DFT results

Compound & Theory & Remark & Base-10 logarithm of the limiting high-pressure rate constant k$_∞$ in cm³ molecule⁻¹ s⁻¹ at 100 °C & Base-10 logarithm of the limiting high-pressure rate constant k$_∞$ in cm³ molecule⁻¹ s⁻¹ at 200 °C & Base-10 logarithm of the limiting high-pressure rate constant k$_∞$ in cm³ molecule⁻¹ s⁻¹ at 300 °C & Base-10 logarithm of the limiting high-pressure rate constant k$_∞$ in cm³ molecule⁻¹ s⁻¹ at 400 °C \\
\hline
gas-phase abstraction WH2Cp2 + Cl → WHCp2 + HCl & transition-state theory with Eckart tunneling on r²SCAN-D4//ωB97X-D3(BJ) & not checked against measurements; in ωB97M-V at 300 °C it's limited by collisions, so only an upper bound; overstated, as the saddle lies below the reactants; strong spin-orbit coupling is left out & -9.4 & -9.4 & -9.3 & -9.3 \\